Computed values

With r2SCAN, we obtain for an O atom (bonded to 3 In; 3.57 Å from the defect) at interstitial H (charge +1; as a hydroxyl; nearest metals Zn at 2.6 Å, Ga at 2.7 Å, In at 2.7 Å, Zn at 2.7 Å and Zn at 2.8 Å) in melt-quenched amorphous InGaZnO₄ (quench rate 270 K/ps) (remark: such values missed their lab check; a learned potential made the glass) a nuclear quadrupole coupling constant C_Q of ¹⁷O of 4.02 MHz and a ηQ of 0.77.

Calculations on the Rh adatom on the Rh/Si-terminated (100) surface of B20 RhSi (ideal bulk truncation, energetically most favorable termination) with r2SCAN (remark: not checked against measurements; a lower path may exist) yield a Vineyard attempt frequency (along the slower of two perpendicular surface axes) of 5.0 THz and a magnitude of the saddle's imaginary frequency (along the slower of two perpendicular surface axes) of 2.2 THz.

With r²SCAN ΔSCF on r²SCAN+rVV10 geometries, we obtain for an F atom (bonded to Ta; F-Ta 1.88 Å; one of 3 alike) of intact adsorbed TaF5 on bare Si(100) in the p(2×2) buckled-dimer reconstruction (surface concentration Γ = 0.85 nm⁻²) (remark: not checked against measurements; partly dissociated, with a bond stretched by over 18%; less sure, as electrons probably drifted into a level that the hole pulls down) a F 1s XPS chemical shift with respect to the F atom of gas-phase TaF₅ that is bound to Ta and lies 1.84 Å from its non-hydrogen neighbour of -2.89 eV and a final-state (screening) part of the F 1s shift (relative to F bonded to Ta in gaseous TaF5, 1.84 Å from its heavy neighbour) of -2.19 eV.

With r2SCAN, we obtain for N on O's site in amorphous Ga-Zn oxide (Ga:Zn = 1:2) (at an O site originally bonded to Zn at 1.96 Å, Zn at 1.97 Å, Zn at 1.99 Å, Zn at 2.00 Å, Fermi level at the conduction band minimum, against ½N2 and ½O2) (remark: a learned potential made the glass; not checked against measurements, and a related check on crystals missed; one site in one model; the holes would rather be in the valence band) a formation energy at charge +1 of 6.44 eV.

Calculations on the reaction CCHCHCHO* → CCHCHCO* + H* on Ru(10-11) with optB88-vdW//rev-vdW-DF2 (remark: the same calculation in rev-vdW-DF2 missed its lab check) yield a reaction barrier measured from the adsorbed reactant of 0.39 eV.

With r²SCAN on HSE06 geometries, we obtain for Na on Ga's site in wurtzite GaN (P63mc) (charge +1, spin 3/2, about C3v symmetry, nucleus: Ga with 4 N at 1.92 to 1.96 Å, 1.96 Å from the atom with the most spin, mean of 3 alike) a ⁶⁹Ga quadrupolar coupling constant CQ of 13.2 MHz and a site spin magnetisation (Voronoi-cell integration) of -0.005 electrons.

Calculations on a C atom (in a molecule with no bond to the surface; bonded to 3 C and Ru; one of 3 alike) of intact adsorbed (2,4-dimethylpentadienyl)(ethylcyclopentadienyl)ruthenium on (101)-oriented α-cristobalite SiO₂ with a single-silanol surface concentration of 4.9 × 10¹⁴ cm⁻² (surface concentration Γ = 0.61 nm⁻²) with PBEsol ΔSCF on r²SCAN+rVV10 geometries (remark: not checked against measurements) yield a core-level C 1s binding-energy shift (relative to C bonded to 3 C and Ru in gaseous Ru(EtCp)(dmpd), 1.43, 1.43, 1.50 and 2.15 Å from its heavy neighbours) of 0.18 eV.

Calculations on an ordered monolayer of the silanetriol C18H40O3Si (O-H* + R-Si(OH)3 → O-Si(OH)2R* + H2O, R = octadecyl) on β-Si₃N₄(0001) with OH at 6.0 × 10¹⁴ cm⁻² and NH at 6.0 × 10¹⁴ cm⁻² (4 molecules/nm², 2 per cell) with rev-vdW-DF2 (remark: this kind of calculation missed its lab check; such tilts were far too large; the silanes aren't cross-linked) yield an average tail tilt angle from the surface normal of 44 deg.

With HSE06 on r²SCAN+rVV10 geometries, we obtain for ZrO₂:Si (Pca2₁, Si on 3.12% of cation sites) (fully relaxed at zero stress, one Zr₃₁SiO₆₄ special quasirandom structure, uniform switching path that exchanges the polar and spacer layers) (remark: not checked against measurements) an energy barrier to polarisation reversal, ΔEb of 16.5 meV per formula unit.

Calculations on the point defect Tiᵢ in 3C-carborundum (q = +4, no scattering by free electrons or holes) with PBEsol (partly with r²SCAN force constants) + T-matrix and Boltzmann transport (remark: the same calculation in r2SCAN missed its lab check on dopants that give free carriers; the defect's scattering is probably a little low; may not be converged in the phonon mesh; from a small supercell, whose images affect the defect strongly) yield a lattice heat conductivity for 1 × 10¹⁷ defects per cubic centimetre at 300 K of 481 W/(m K), a kL (300 K, defect conc. 1e18 cm⁻³) of 469 W/(m K), a phonon thermal conductivity at 300 K and a defect density of 1 × 10¹⁹ cm⁻³ of 386 W/(m K), a κ_latt(300 K) at a defect concentration of 1×10²⁰ cm⁻³ of 209 W/(m K) and a lattice thermal conductivity at 300 K for a defect concentration of 1 × 10²¹ cm⁻³ of 85.8 W/(m K).

Calculations on an ordered monolayer of the thiol C10H5F17S (R-SH → RS* + ½ H2, R = 1H,1H,2H,2H-perfluorodecyl) on bare Cu(100) (2.63 molecules per nm², 1 per cell) with rev-vdW-DF2 (remark: this kind of calculation missed its lab check; without the metal adatoms that real thiolates bind; such tilts were far too large) yield a polar angle of the tail axis measured from the substrate normal of 50 deg.

Calculations on the reaction of adsorbed Si₃H₈ with adsorbed Cl to form adsorbed SiH₃SiH₂SiH₂ and adsorbed HCl on the Si-terminated (111) surface of TiSi₂ in the C54 structure with rev-vdW-DF2 yield a breaking Si-H bond distance at the TS of 1.84 angstrom, a r(H···Cl) of the newly forming bond in the transition structure of 1.58 angstrom, a ν_imag of the transition state (magnitude, slab frozen) of 790 cm⁻¹, a net Bader charge of the adsorbate at the transition state of -0.60 e and a zero-point energy correction to the forward activation energy of -0.07 eV.

Calculations on a pair of neutral Cu and As atoms in vacuum (state: lowest found, energy reference: free atoms) with scalar-relativistic ωB97M-V (remark: not checked against measurements) yield an interaction potential at an internuclear distance of 0.25 Å of 9796.7 eV, an interaction potential at an internuclear distance of 0.3 Å of 6449.6 eV, an interaction potential at an internuclear distance of 0.35 Å of 4292.8 eV, an interaction potential at an internuclear distance of 0.4 Å of 2914.6 eV, an interaction potential at an internuclear distance of 0.45 Å of 2059.0 eV and an interaction potential at an internuclear distance of 0.5 Å of 1504.6 eV.

Calculations on an antiparallel bilayer of SnS2 sliding from AbC AcB to AbC BaC stacking (sites lettered from the bottom, anions in capitals) with r²SCAN+rVV10 (remark: not checked against measurements) yield a shear domain wall energy (Frenkel-Kontorova model) of 0.736 eV/nm, a tensile-type domain boundary energy (Frenkel-Kontorova) of 1.197 eV/nm and a tensile soliton width (Frenkel-Kontorova model) of 6.32 nm.

Calculations on the gas-phase dissociation CoCl2Br⁻ → CoClBr + Cl⁻ with ωB97M-V//ωB97X-D3(BJ) (remark: not checked against measurements) yield a dissociation energy (T = 0 K) of 2.68 eV.

Calculations on the reaction B-O + NH3 → B-NH2 + H-O of one molecule with one B-O bond in borosilicate glass with four B to 15 Si (modelled as Si30B8O72) (mean over 3 typical bonds) with rev-vdW-DF2 on r²SCAN+rVV10 geometries (remark: barely checked against measurements; the glass is a bond-switching model; probably about 0.2 eV too low, to judge by coupled cluster on molecules) yield a barrier height ΔE‡ relative to the infinitely separated molecule and glass of 0.76 eV.